Calculated properties

Mo2O3(PO4)2 (space group P-1) / r2SCAN+U / net magnetization: 0.00 μB/atom
Y2MnSi2 (space group Ibam, orthorhombic) / DFT-r2SCAN / net magnetization: 0.00 μB/atom
LiScSe2 (space group C2/m, monoclinic) / r2SCAN+D4 / net magnetization: 0.00 μB/atom
RaMnCrO4 (space group Cc, monoclinic) / DFT-r2SCAN / net magnetization: 0.43 μB/atom
ZnZr(BO3)2 (space group R-3, rhombohedral) / DFT-PBE / net magnetization: 0.00 μB/atom
Ba2PtN2 (space group I4/mmm, tetragonal) / DFT-r2SCAN / net magnetization: 0.00 μB/atom
ReNF3 (space group I-4, tetragonal) / r2SCAN+rVV10 / net magnetization: 0.00 μB/atom
Mg4Co2TiO8 (space group I4/mmm, tetragonal) / r2SCAN+U / net magnetization: 0.00 μB/atom
C5H2NBrCl4 (space group P1, triclinic) / r2SCAN+D4 / net magnetization: 0.00 μB/atom
CaP2N4 (space group I-4, tetragonal) / DFT-r2SCAN / net magnetization: 0.00 μB/atom
Ag2PO3 (space group P-31m, trigonal) / r2SCAN+rVV10 / net magnetization: 0.00 μB/atom
LuBi2O4Br (space group P4/mmm, tetragonal) / vdW-DF-cx / net magnetization: 0.00 μB/atom
Mn3PtN (space group P4/nmm, tetragonal) / r2SCAN+rVV10 / net magnetization: 0.00 μB/atom
Na2B3O (space group Cmmm, orthorhombic) / r2SCAN+rVV10 / net magnetization: 0.00 μB/atom
Ta2OsB2 (space group Cmmm, orthorhombic) / DFT-PBE / net magnetization: 0.00 μB/atom
CsInCl3 (space group Fm-3m, cubic) / r2SCAN+rVV10 / net magnetization: 0.00 μB/atom
Na3YCl6 (space group Fm-3m, cubic) / r2SCAN+rVV10 / net magnetization: 0.00 μB/atom
Ca5Co3O8 (space group F222) / r2SCAN+U / net magnetization: 0.00 μB/atom
Ba2LaPaO6 (space group Fm-3m, cubic) / DFT-r2SCAN / net magnetization: 0.00 μB/atom
Sr3Zn2Ge2 (space group Immm, orthorhombic) / DFT-r2SCAN / net magnetization: 0.00 μB/atom
Tl2SnTe2 (space group Cm, monoclinic) / r2SCAN+rVV10 / net magnetization: 0.00 μB/atom
VNiH3 (space group Cmcm, orthorhombic) / DFT-r2SCAN / net magnetization: 0.00 μB/atom
SrSb3 (space group C2/m) / r2SCAN+rVV10 / net magnetization: 0.00 μB/atom
NaCd3SeI5 (space group Cm, monoclinic) / DFT-HSE06 / net magnetization: 0.00 μB/atom